First-principles data

* wurtzite AlN (P63mc), Y on Al's site next to a vacancy of Al, charge -1, spin 1, about Cs symmetry, nucleus: Al with 4 N at 1.87 to 1.89 Å, 1.88 Å from the atom with the most spin, mean of 2 alike: DD-PBE0 on HSE06 geometries (remark: the isotropic part lacks core polarization) isotropic ²⁷Al hyperfine coupling a -11.5 MHz, axial ²⁷Al hyperfine coupling b (A∥ = a + 2b) 0.80 MHz
* corundum (alumina), substitutional Rh on the Al site, charge -2, spin 1, about C3 symmetry, nucleus: Al with 6 O at 1.91 to 1.93 Å, 2.66 Å from the atom with the most spin: PBEsol on HSE06 geometries (remark: the isotropic part lacks core polarization) isotropic ²⁷Al hyperfine coupling a -3.12 MHz, axial ²⁷Al hyperfine coupling b (A∥ = a + 2b) 0.73 MHz